Relaxed structures from a DFT study of Ca on Al's site next to Cl on O's site in Al2O3 (R-3c)

They can include metastable forms and reference structures, such as a clean host or a free molecule. Learned potentials proposed many of the starting structures, and made any amorphous part.

A periodic cell (Al75CaClO113, charge +1, net moment 1 μB), relaxed in DD-r2SCAN (32.2% exact exchange):
190
Lattice="4.7188 10.8976 -4.2966 7.0782 -9.5354 -4.2966 -11.797 -1.3622 -4.2966" pbc="T T T"
O -0.732 -1.484 -11.812
O 1.629 0.113 -11.832
O -0.898 1.365 -11.84
Al -0.005 -0.005 -10.989
Al 0.017 -2.726 -10.511
Al -2.35 1.365 -10.509
Al 2.356 1.368 -10.502
O -1.634 -5.328 -9.673
O -3.786 -4.09 -9.673
O 0.904 -4.109 -9.684
O -1.616 -2.838 -9.66
O 3.062 -2.839 -9.689
O -3.959 -1.255 -9.678
O 5.426 -1.252 -9.667
O 0.721 -1.249 -9.694
O -1.437 0.001 -9.679
O 3.269 0.006 -9.682
O 5.432 1.249 -9.656
O -3.967 1.263 -9.662
O 0.721 1.257 -9.682
O -1.638 2.841 -9.684
O 3.079 2.837 -9.679
O -3.806 4.085 -9.667
O 0.912 4.09 -9.688
O -1.644 5.345 -9.666
Al 2.352 -1.351 -8.896
Al -0.012 2.735 -8.854
Al 0.013 -5.459 -8.824
Al -4.73 -5.424 -8.804
Al -2.335 -1.366 -8.828
Al 7.063 -1.352 -8.837
Al -4.711 2.733 -8.832
Al 4.709 2.723 -8.825
Al -2.361 6.811 -8.83
Al 2.343 -4.112 -8.386
Al -0.006 0.008 -8.364
Al 9.44 0.001 -8.361
Al -2.365 4.096 -8.362
Al 2.365 4.108 -8.38
Al -4.739 8.159 -8.358
Al -4.72 -8.144 -8.33
Al -2.363 -4.09 -8.333
Al -4.623 0.042 -8.348
Al 4.699 -0.002 -8.349
O 1.558 -2.676 -7.586
O 3.775 -1.415 -7.556
O -0.738 1.49 -7.551
O 1.408 2.777 -7.571
O -0.918 -9.539 -7.523
O -3.079 -8.287 -7.534
O -5.453 -6.693 -7.503
O -0.733 -6.725 -7.547
O 1.439 -5.468 -7.525
O -3.269 -5.446 -7.515
O -5.427 -4.202 -7.506
O -0.734 -4.232 -7.527
O 3.957 -4.19 -7.519
O -3.045 -2.624 -7.509
O 6.342 -2.609 -7.526
O -5.429 -1.387 -7.476
O -0.91 -1.366 -7.531
O 8.525 -1.373 -7.519
O -3.034 -0.102 -7.513
O 1.628 -0.127 -7.547
O 6.345 -0.116 -7.511
O -5.373 1.492 -7.507
O 3.967 1.475 -7.521
O 8.723 1.471 -7.52
O -3.257 2.74 -7.515
O 6.159 2.712 -7.507
O -5.441 3.972 -7.52
O -0.742 3.993 -7.537
O 4.002 3.99 -7.547
O 8.717 3.97 -7.519
O -7.812 5.543 -7.518
O -3.093 5.565 -7.527
O 1.637 5.567 -7.532
O -5.642 6.798 -7.516
O -0.926 6.815 -7.517
O -3.094 8.073 -7.53
O -7.454 -0.155 -7.435
Al -7.086 -6.815 -6.68
Al -2.362 -6.811 -6.687
Al 2.36 -6.818 -6.67
Al -0.074 -2.765 -6.689
Al 4.721 -2.73 -6.681
Al -6.975 1.376 -6.663
Al -2.345 1.374 -6.679
Al 7.089 1.358 -6.678
Al 2.263 1.48 -6.728
Al -4.724 5.444 -6.698
Al 4.716 5.45 -6.695
Al -0.007 5.456 -6.72
Al -2.357 9.535 -6.678
Al -4.651 -2.76 -6.643
Al 9.468 -2.663 -6.634
Al 2.244 -1.598 -6.359
Al 2.353 -9.531 -6.186
Al -4.728 -5.456 -6.199
Al 0.004 -5.469 -6.203
Al 4.668 -5.42 -6.201
Al 7.096 -1.366 -6.217
Al -2.348 -1.346 -6.195
Al -4.686 2.727 -6.207
Al -0.046 2.745 -6.227
Al 4.72 2.718 -6.201
Al -2.377 6.816 -6.217
Al 2.35 6.835 -6.223
Al 7.071 6.792 -6.203
Al -7.028 -1.357 -6.113
Al -9.398 2.736 -6.081
O 0.849 1.381 -5.451
O 3.071 2.702 -5.451
O 3.083 -8.066 -5.355
O 0.911 -6.825 -5.372
O 5.617 -6.785 -5.358
O -1.637 -5.562 -5.385
O 3.064 -5.571 -5.364
O -8.719 -3.985 -5.369
O -3.991 -3.989 -5.362
O 0.713 -3.996 -5.379
O 5.434 -3.973 -5.362
O 3.258 -2.774 -5.393
O -1.461 -2.741 -5.385
O -8.724 -1.459 -5.401
O 0.691 -1.52 -5.416
O -1.626 0.122 -5.37
O -8.538 1.303 -5.437
O -3.789 1.365 -5.362
O -6.348 2.604 -5.371
O -1.653 2.635 -5.369
O -4.005 4.198 -5.373
O 0.69 4.231 -5.419
O 5.44 4.192 -5.362
O -1.483 5.453 -5.381
O 3.279 5.486 -5.39
O 0.702 6.714 -5.384
O 5.44 6.691 -5.367
O 3.071 8.285 -5.365
O 0.911 9.541 -5.359
O 7.794 -5.523 -5.299
O -6.137 -2.725 -5.339
O -3.959 -1.48 -5.332
O 5.495 -1.496 -5.341
Cl 3.143 0.008 -5.315
O -6.307 0.115 -5.289
O 5.697 1.363 -5.349
Al 2.363 4.141 -4.661
Al 0.027 -0.001 -4.574
Al 4.718 -8.176 -4.532
Al -2.357 -4.089 -4.536
Al 2.34 -4.113 -4.521
Al -9.446 -0.018 -4.511
Al -4.673 0 -4.501
Al -2.39 4.088 -4.528
Al 4.706 8.158 -4.535
Al 5.046 -0.026 -4.354
Al -0.011 -2.719 -4.057
Al -2.338 1.368 -4.056
Al 4.724 5.435 -4.058
Al -0.092 5.466 -4.125
Al 2.356 -6.831 -4.049
Al -4.718 -2.72 -4.036
Al 4.72 -2.747 -4.044
Al -7.042 1.337 -4.032
Ca 2.32 1.541 -3.519
O 1.592 5.435 -3.34
O 1.636 -5.361 -3.217
O -0.918 -4.085 -3.232
O 3.801 -4.099 -3.221
O 1.635 -2.878 -3.225
O -3.094 -2.842 -3.211
O -5.43 -1.253 -3.194
O -0.801 -1.276 -3.246
O 4.074 -1.277 -3.166
O 1.315 -0.245 -3.206
O -3.266 0.018 -3.207
O -5.429 1.253 -3.193
O -0.682 1.297 -3.234
O -3.087 2.834 -3.213
O 1.434 3.387 -3.174
O -0.983 4.139 -3.216
O 3.786 4.065 -3.218
Al -2.381 -1.362 -2.388
Al 2.371 -1.423 -2.379
Al -0.118 2.809 -2.332
Al -0.012 -0.05 -1.934
O 0.772 1.504 -1.178
O -1.632 -0.103 -1.078
O 0.904 -1.386 -1.037

A periodic cell (Al75CaClO113), relaxed in DD-r2SCAN (32.2% exact exchange):
190
Lattice="4.7188 10.8976 -4.2966 7.0782 -9.5354 -4.2966 -11.797 -1.3622 -4.2966" pbc="T T T"
O -0.729 -1.475 -11.816
O 1.633 0.117 -11.83
O -0.903 1.367 -11.835
Al -0.004 -0.002 -10.992
Al 0.01 -2.731 -10.514
Al -2.349 1.366 -10.51
Al 2.352 1.37 -10.512
O -1.635 -5.334 -9.671
O -3.797 -4.073 -9.655
O 0.908 -4.111 -9.685
O -1.621 -2.837 -9.674
O 3.065 -2.839 -9.691
O 0.72 -1.252 -9.695
O -3.961 -1.245 -9.674
O 5.426 -1.246 -9.666
O -1.438 0.001 -9.679
O 3.268 0.006 -9.686
O -3.966 1.269 -9.659
O 0.721 1.257 -9.681
O 5.429 1.253 -9.66
O -1.637 2.842 -9.68
O 3.075 2.836 -9.681
O -3.804 4.086 -9.665
O 0.909 4.088 -9.686
O -1.643 5.343 -9.664
Al 2.352 -1.353 -8.899
Al -0.007 -5.463 -8.838
Al -4.726 -5.427 -8.813
Al -2.335 -1.373 -8.832
Al 7.066 -1.351 -8.832
Al -4.713 2.736 -8.827
Al -0.011 2.734 -8.845
Al 4.705 2.724 -8.825
Al -2.36 6.809 -8.824
Al -4.722 -8.149 -8.357
Al -2.362 -4.1 -8.367
Al 2.345 -4.122 -8.388
Al -0.004 0.007 -8.364
Al 4.697 -0.002 -8.351
Al 9.438 0.009 -8.359
Al -2.359 4.096 -8.356
Al 2.36 4.109 -8.377
Al -4.74 8.168 -8.357
Al -4.622 0.047 -8.343
O 1.557 -2.683 -7.589
O 3.777 -1.423 -7.564
O 1.631 -0.133 -7.55
O -0.737 1.489 -7.552
O 1.407 2.777 -7.567
O 4.001 3.988 -7.551
O -0.92 -9.535 -7.529
O -3.084 -8.284 -7.536
O -5.455 -6.698 -7.506
O -0.731 -6.724 -7.538
O 1.438 -5.47 -7.527
O -3.274 -5.446 -7.515
O -5.432 -4.206 -7.502
O -0.737 -4.233 -7.531
O 3.96 -4.191 -7.519
O -3.037 -2.628 -7.511
O 6.351 -2.601 -7.517
O -5.413 -1.397 -7.479
O -0.908 -1.369 -7.533
O 8.516 -1.328 -7.514
O -3.032 -0.101 -7.512
O 6.335 -0.108 -7.509
O -5.373 1.497 -7.502
O 3.965 1.476 -7.526
O 8.719 1.481 -7.519
O -3.253 2.74 -7.511
O 6.158 2.713 -7.509
O -5.441 3.975 -7.523
O -0.74 3.994 -7.525
O 8.715 3.974 -7.519
O -7.788 5.56 -7.522
O -3.089 5.565 -7.525
O 1.631 5.564 -7.527
O -5.632 6.805 -7.515
O -0.927 6.815 -7.514
O -3.093 8.075 -7.533
O -7.409 -0.156 -7.435
Al -7.083 -6.816 -6.679
Al -2.366 -6.81 -6.694
Al 2.361 -6.816 -6.674
Al -0.078 -2.772 -6.692
Al 4.727 -2.736 -6.686
Al 9.451 -2.674 -6.691
Al -6.996 1.393 -6.657
Al -2.339 1.373 -6.676
Al 7.086 1.361 -6.677
Al 2.264 1.486 -6.715
Al -4.723 5.446 -6.698
Al 4.709 5.442 -6.689
Al -0.009 5.461 -6.684
Al -2.36 9.538 -6.681
Al -4.643 -2.769 -6.646
Al 2.24 -1.606 -6.364
Al 2.349 -9.529 -6.189
Al -4.727 -5.46 -6.204
Al 0 -5.473 -6.211
Al 4.687 -5.433 -6.205
Al -2.349 -1.351 -6.199
Al 7.101 -1.362 -6.213
Al -4.684 2.729 -6.204
Al -0.035 2.749 -6.208
Al 4.711 2.721 -6.195
Al -9.487 2.794 -6.219
Al -2.367 6.813 -6.208
Al 2.35 6.817 -6.205
Al 7.069 6.786 -6.205
Al -7.02 -1.355 -6.11
O -8.548 1.335 -5.453
O 0.847 1.36 -5.463
O 3.081 -8.067 -5.356
O 0.911 -6.825 -5.372
O 5.619 -6.801 -5.37
O -1.64 -5.563 -5.383
O 3.07 -5.573 -5.366
O -8.717 -3.986 -5.37
O -3.993 -3.993 -5.361
O 0.711 -4.002 -5.38
O 5.43 -3.973 -5.361
O 3.256 -2.777 -5.395
O -1.463 -2.747 -5.385
O -8.726 -1.452 -5.412
O 0.688 -1.528 -5.418
O -1.63 0.115 -5.373
O -3.788 1.364 -5.36
O -6.341 2.608 -5.37
O -1.647 2.631 -5.364
O 3.07 2.697 -5.448
O -3.993 4.199 -5.373
O 0.695 4.238 -5.4
O 5.447 4.191 -5.368
O -1.464 5.466 -5.367
O 3.275 5.465 -5.381
O 0.705 6.724 -5.384
O 5.44 6.69 -5.372
O 3.068 8.28 -5.36
O 0.905 9.544 -5.363
O 7.774 -5.526 -5.315
O -6.137 -2.727 -5.338
O -3.96 -1.483 -5.332
O 5.497 -1.497 -5.338
Cl 3.168 -0.007 -5.343
O -6.308 0.115 -5.282
O 5.7 1.366 -5.349
Al 0.02 -0.004 -4.571
Al 2.333 4.118 -4.571
Al 4.72 -8.174 -4.534
Al -2.361 -4.093 -4.527
Al 2.341 -4.119 -4.524
Al -9.447 0.008 -4.531
Al -4.677 0 -4.5
Al -2.362 4.104 -4.525
Al 4.707 8.156 -4.531
Al 5.059 -0.029 -4.353
Al 2.354 -6.832 -4.051
Al -0.014 -2.726 -4.056
Al -2.342 1.366 -4.054
Al 4.711 5.435 -4.065
Al 0.005 5.468 -4.055
Al -4.719 -2.724 -4.035
Al 4.721 -2.749 -4.046
Al -7.054 1.346 -4.043
Ca 2.369 1.462 -3.518
O 1.652 5.48 -3.251
O 1.635 -5.365 -3.218
O -0.919 -4.092 -3.228
O 3.801 -4.1 -3.22
O 1.635 -2.887 -3.226
O -3.097 -2.848 -3.211
O -5.433 -1.255 -3.196
O -0.813 -1.294 -3.243
O 4.071 -1.276 -3.168
O 1.297 -0.277 -3.207
O -3.272 0.013 -3.208
O -5.433 1.254 -3.194
O -0.703 1.261 -3.232
O -3.086 2.834 -3.215
O 1.424 3.2 -3.2
O -0.974 4.139 -3.211
O 3.798 4.061 -3.234
Al -2.389 -1.372 -2.385
Al 2.368 -1.433 -2.376
Al -0.079 2.781 -2.371
Al -0.02 -0.058 -1.93
O -1.641 -0.111 -1.074
O 0.749 1.475 -1.146
O 0.905 -1.393 -1.035

A periodic cell (Al75CaClO113, charge +2, net moment 2 μB), relaxed in r2SCAN:
190
Lattice="4.7594 10.9914 -4.332 7.1392 -9.6175 -4.332 -11.8986 -1.3739 -4.332" pbc="T T T"
O -0.737 -1.502 -11.883
O 1.647 0.115 -11.923
O -0.904 1.377 -11.93
Al -0.002 -0.004 -11.067
Al 0.015 -2.739 -10.564
Al -2.368 1.385 -10.596
Al 2.39 1.373 -10.58
O -1.646 -5.389 -9.754
O -3.824 -4.125 -9.755
O -4.004 -1.267 -9.765
O 5.486 -1.265 -9.763
O 3.306 0.001 -9.757
O -4.009 1.283 -9.757
O 0.736 1.263 -9.765
O 5.494 1.26 -9.766
O -1.645 2.877 -9.773
O 3.116 2.858 -9.763
O -3.834 4.127 -9.751
O 0.927 4.123 -9.778
O -1.667 5.406 -9.767
O 0.916 -4.121 -9.732
O -1.64 -2.863 -9.73
O 3.096 -2.85 -9.749
O 0.734 -1.25 -9.736
O -1.448 0.013 -9.748
Al 0.014 2.75 -8.981
Al -4.771 -5.474 -8.901
Al 0.012 -5.494 -8.894
Al -2.355 -1.364 -8.905
Al 2.385 -1.365 -8.898
Al 7.131 -1.372 -8.912
Al -4.741 2.769 -8.904
Al 4.776 2.752 -8.93
Al -2.396 6.868 -8.906
Al -4.7 0.062 -8.482
Al -2.4 4.15 -8.458
Al -4.76 -8.213 -8.405
Al -2.378 -4.122 -8.405
Al 2.362 -4.103 -8.412
Al 0.01 0.021 -8.415
Al 4.776 -0.014 -8.447
Al 9.526 -0.007 -8.405
Al 2.393 4.122 -8.436
Al -4.799 8.218 -8.399
O -5.548 -1.411 -7.721
O -0.746 4.112 -7.659
O -0.925 -9.619 -7.596
O -3.1 -8.352 -7.601
O -0.737 -6.776 -7.615
O -5.494 -6.741 -7.578
O -3.303 -5.484 -7.581
O 1.452 -5.494 -7.581
O -5.492 -4.218 -7.587
O -0.731 -4.241 -7.581
O 4.008 -4.22 -7.577
O -3.11 -2.633 -7.58
O 1.643 -2.621 -7.57
O 6.407 -2.64 -7.598
O -0.919 -1.361 -7.573
O 3.844 -1.378 -7.605
O 8.601 -1.391 -7.574
O -3.094 -0.104 -7.589
O 1.664 -0.081 -7.574
O 6.424 -0.121 -7.595
O -5.409 1.513 -7.577
O -0.758 1.539 -7.616
O 4.097 1.492 -7.63
O 8.801 1.483 -7.576
O -3.279 2.776 -7.585
O 1.449 2.765 -7.611
O 6.241 2.756 -7.598
O -5.487 4.011 -7.571
O 4.053 4.015 -7.611
O 8.8 4.011 -7.588
O -7.874 5.579 -7.568
O -3.124 5.624 -7.59
O 1.649 5.608 -7.6
O -5.695 6.853 -7.554
O -0.946 6.9 -7.594
O -3.126 8.152 -7.61
O -7.331 -0.191 -7.528
Al -7.144 -6.863 -6.757
Al 2.528 1.4 -6.789
Al 7.148 1.375 -6.777
Al 0.003 5.579 -6.777
Al -2.378 -6.864 -6.748
Al 2.378 -6.863 -6.734
Al -4.725 -2.795 -6.703
Al -0.006 -2.752 -6.735
Al 4.753 -2.741 -6.75
Al 9.544 -2.717 -6.7
Al -6.998 1.426 -6.692
Al -2.389 1.376 -6.742
Al -4.766 5.497 -6.729
Al 4.769 5.482 -6.744
Al -2.376 9.618 -6.746
Al -0.159 2.965 -6.427
Al -4.77 -5.505 -6.261
Al 0.001 -5.503 -6.256
Al 4.727 -5.468 -6.25
Al -2.39 -1.383 -6.261
Al 7.153 -1.387 -6.275
Al -4.711 2.775 -6.254
Al 4.808 2.774 -6.279
Al 7.127 6.844 -6.256
Al -2.407 6.878 -6.261
Al 2.393 6.867 -6.264
Al 2.38 -9.607 -6.247
Al 2.374 -1.365 -6.244
Al -9.498 2.755 -6.193
Al -7.15 -1.408 -6.142
O -8.833 -1.444 -5.481
O 3.183 0.09 -5.481
O -8.601 1.298 -5.521
O 5.728 1.382 -5.459
O 3.156 2.688 -5.494
O 0.701 4.282 -5.474
O 3.119 -8.13 -5.412
O 0.927 -6.873 -5.433
O 5.67 -6.849 -5.403
O -1.652 -5.615 -5.431
O 3.102 -5.605 -5.413
O 7.865 -5.582 -5.377
O -8.803 -4.009 -5.417
O -4.043 -4.022 -5.414
O 0.725 -4.036 -5.41
O 5.482 -4.004 -5.415
O -1.476 -2.774 -5.426
O -6.21 -2.75 -5.426
O 3.297 -2.742 -5.407
O -4.039 -1.497 -5.42
O 0.699 -1.534 -5.395
O 5.512 -1.508 -5.439
O -1.692 0.082 -5.384
O -3.831 1.379 -5.409
O -6.388 2.634 -5.407
O -1.689 2.677 -5.442
O 5.509 4.236 -5.409
O -4.04 4.253 -5.41
O -1.479 5.507 -5.431
O 3.311 5.498 -5.426
O 5.484 6.744 -5.405
O 0.725 6.772 -5.432
O 3.085 8.33 -5.38
O 0.912 9.617 -5.404
O -6.374 0.101 -5.349
Cl 0.803 1.398 -5.345
Al 4.805 -0.027 -4.681
Al 2.392 4.127 -4.684
Al 4.757 -8.244 -4.569
Al -2.393 -4.139 -4.582
Al 2.382 -4.129 -4.573
Al -2.415 4.14 -4.565
Al -9.529 -0.001 -4.538
Al -4.73 -0.005 -4.549
Al 4.736 8.205 -4.545
Al -0.18 -0.267 -4.4
Al 2.391 -6.869 -4.095
Al -0.009 -2.848 -4.084
Al -4.761 -2.738 -4.077
Al 4.745 -2.744 -4.09
Al -7.101 1.355 -4.057
Al -2.402 1.384 -4.078
Al -0.061 5.498 -4.136
Al 4.766 5.476 -4.088
Ca 2.532 1.365 -3.545
O 3.834 -4.119 -3.252
O -0.969 4.144 -3.255
O 3.836 4.072 -3.253
O 1.63 5.428 -3.339
O 1.657 -5.404 -3.245
O -0.937 -4.163 -3.248
O -3.135 -2.884 -3.24
O 1.635 -2.921 -3.238
O -0.845 -1.414 -3.205
O -5.486 -1.266 -3.245
O 4.029 -1.234 -3.245
O 1.256 -0.26 -3.172
O -3.31 -0.008 -3.236
O -0.786 1.226 -3.191
O -5.472 1.268 -3.232
O -3.12 2.87 -3.247
O 1.479 3.214 -3.224
Al 2.346 -1.463 -2.393
Al -2.443 -1.408 -2.372
Al -0.112 2.777 -2.368
Al -0.019 -0.049 -1.838
O -1.661 -0.13 -1.053
O 0.758 1.505 -1.142
O 0.901 -1.414 -1.005

A periodic cell (Al75CaClO113, charge +1, net moment 1 μB), relaxed in r2SCAN:
190
Lattice="4.7594 10.9914 -4.332 7.1392 -9.6175 -4.332 -11.8986 -1.3739 -4.332" pbc="T T T"
O -0.738 -1.495 -11.91
O 1.644 0.115 -11.929
O -0.906 1.377 -11.936
Al -0.005 -0.004 -11.082
Al 0.014 -2.751 -10.595
Al -2.37 1.377 -10.592
Al 2.375 1.381 -10.586
O -1.65 -5.377 -9.755
O -3.822 -4.124 -9.751
O 0.912 -4.145 -9.763
O 3.09 -2.864 -9.768
O -3.994 -1.264 -9.758
O 0.727 -1.261 -9.774
O -1.45 0 -9.759
O 3.298 0.006 -9.762
O 0.727 1.268 -9.761
O -1.652 2.866 -9.763
O 3.105 2.862 -9.759
O 0.919 4.126 -9.767
O -1.633 -2.865 -9.745
O 5.473 -1.261 -9.746
O -4.002 1.274 -9.74
O 5.478 1.261 -9.736
O -3.838 4.121 -9.746
O -1.658 5.391 -9.744
Al 2.372 -1.363 -8.972
Al -4.77 -5.47 -8.88
Al 0.01 -5.507 -8.901
Al -2.355 -1.38 -8.905
Al 7.122 -1.358 -8.908
Al 4.749 2.748 -8.899
Al -4.751 2.757 -8.906
Al -0.011 2.758 -8.928
Al -2.382 6.869 -8.903
Al 2.364 -4.149 -8.453
Al -4.761 -8.214 -8.397
Al -2.384 -4.127 -8.407
Al -4.663 0.043 -8.414
Al -0.006 0.008 -8.431
Al 4.738 -0.001 -8.415
Al 9.523 0.004 -8.429
Al -2.385 4.131 -8.427
Al 2.385 4.144 -8.447
Al -4.78 8.23 -8.424
O -0.926 -9.62 -7.586
O -3.106 -8.358 -7.596
O -5.5 -6.75 -7.565
O -0.739 -6.782 -7.609
O -3.298 -5.493 -7.578
O 1.451 -5.515 -7.588
O -0.741 -4.269 -7.592
O -5.475 -4.238 -7.567
O 3.994 -4.226 -7.581
O 1.572 -2.7 -7.648
O -3.071 -2.647 -7.573
O 6.396 -2.628 -7.586
O -0.918 -1.379 -7.594
O 3.808 -1.426 -7.618
O 8.595 -1.376 -7.58
O -3.06 -0.103 -7.575
O 1.642 -0.128 -7.609
O 6.398 -0.115 -7.572
O -5.422 1.505 -7.568
O -0.744 1.503 -7.613
O 4.001 1.49 -7.582
O 8.797 1.485 -7.581
O 6.212 2.736 -7.569
O -3.285 2.763 -7.576
O 1.42 2.802 -7.633
O -5.488 4.006 -7.582
O -0.748 4.026 -7.596
O 4.037 4.025 -7.61
O 8.792 4.005 -7.58
O -7.876 5.593 -7.582
O -3.118 5.613 -7.587
O 1.65 5.615 -7.593
O -5.69 6.857 -7.577
O -0.932 6.874 -7.576
O -3.12 8.142 -7.591
O -5.476 -1.399 -7.539
O -7.516 -0.157 -7.496
Al 2.282 1.494 -6.782
Al -4.764 5.491 -6.755
Al -0.006 5.501 -6.773
Al 4.757 5.496 -6.753
Al -7.147 -6.874 -6.736
Al -2.383 -6.869 -6.745
Al 2.38 -6.876 -6.727
Al -4.69 -2.785 -6.701
Al -0.076 -2.79 -6.748
Al 4.761 -2.753 -6.738
Al 9.543 -2.694 -6.705
Al -7.039 1.39 -6.718
Al -2.364 1.385 -6.736
Al 7.149 1.371 -6.735
Al -2.378 9.618 -6.735
Al 2.262 -1.612 -6.41
Al 0.004 -5.516 -6.253
Al 7.156 -1.378 -6.262
Al -4.726 2.751 -6.256
Al -0.045 2.769 -6.273
Al -2.395 6.874 -6.264
Al 2.375 6.892 -6.273
Al 7.132 6.851 -6.253
Al 2.373 -9.612 -6.235
Al -4.769 -5.503 -6.248
Al 4.71 -5.468 -6.25
Al -7.09 -1.369 -6.159
Al -2.369 -1.358 -6.245
Al 4.759 2.743 -6.248
Al -9.49 2.762 -6.146
O 0.697 -1.533 -5.46
O -8.614 1.319 -5.483
O 0.858 1.392 -5.496
O 3.096 2.726 -5.493
O 0.697 4.268 -5.457
O 3.11 -8.135 -5.399
O 0.919 -6.883 -5.417
O 5.665 -6.845 -5.403
O -1.652 -5.61 -5.429
O 3.091 -5.618 -5.408
O -8.794 -4.019 -5.413
O -4.026 -4.023 -5.406
O 0.718 -4.03 -5.424
O 5.48 -4.006 -5.406
O -1.474 -2.764 -5.43
O 3.285 -2.797 -5.438
O -6.19 -2.748 -5.382
O -8.799 -1.471 -5.445
O -3.994 -1.493 -5.377
O 5.541 -1.508 -5.383
Cl 3.174 0.008 -5.365
O -1.641 0.122 -5.415
O -3.822 1.377 -5.406
O 5.745 1.375 -5.393
O -6.403 2.627 -5.416
O -1.666 2.657 -5.412
O -4.037 4.234 -5.416
O 5.488 4.228 -5.406
O -1.489 5.503 -5.421
O 3.31 5.531 -5.437
O 5.487 6.749 -5.413
O 0.713 6.776 -5.428
O 3.098 8.356 -5.408
O 0.919 9.624 -5.404
O 7.859 -5.571 -5.348
O -6.363 0.116 -5.331
Al 2.38 4.181 -4.685
Al 4.759 -8.245 -4.57
Al -2.378 -4.125 -4.576
Al 2.36 -4.148 -4.561
Al -9.527 -0.015 -4.551
Al 0.027 0 -4.614
Al -2.406 4.125 -4.567
Al 4.748 8.229 -4.574
Al -4.714 0 -4.541
Al 5.089 -0.026 -4.392
Al 2.376 -6.889 -4.08
Al 4.761 -2.77 -4.074
Al -4.759 -2.744 -4.067
Al -0.011 -2.743 -4.089
Al -7.103 1.35 -4.062
Al -2.361 1.38 -4.089
Al -0.08 5.515 -4.144
Al 4.764 5.483 -4.092
Ca 2.352 1.541 -3.559
O 1.617 5.507 -3.373
O -0.925 -4.12 -3.259
O 1.65 -2.902 -3.252
O -0.807 -1.289 -3.272
O -0.694 1.3 -3.259
O 1.651 -5.407 -3.244
O 3.834 -4.134 -3.247
O -3.12 -2.867 -3.237
O -5.477 -1.264 -3.22
O 4.107 -1.287 -3.193
O 1.326 -0.245 -3.232
O -3.295 0.017 -3.234
O -5.475 1.264 -3.219
O -3.113 2.859 -3.24
O 1.441 3.369 -3.197
O 3.814 4.101 -3.246
O -0.986 4.174 -3.24
Al -2.402 -1.374 -2.41
Al 2.391 -1.435 -2.401
Al -0.12 2.822 -2.355
Al -0.012 -0.053 -1.948
O 0.774 1.512 -1.181
O -1.647 -0.104 -1.086
O 0.913 -1.398 -1.046
